Computed values

Task: estimate the HSE06-D3(BJ)//r2SCAN+rVV10 with a CCSD(T) cluster correction result for the reaction Si-H* + AlMe2Cl → Si-AlMeCl* + CH4 (ligand exchange on a hydrogen-ended surface) on Si(100)-(2×1), with one H on each dimer atom (1.18 nm² cell) (remark: not checked against measurements).
Answer: adsorption energy before reaction (negative if bound) -0.64 eV, reaction energy (from the separated reactants to the separated products) -0.69 eV, reaction energy (from the separated reactants to the adsorbed products, before desorption) -0.88 eV and desorption energy of the gaseous product 0.18 eV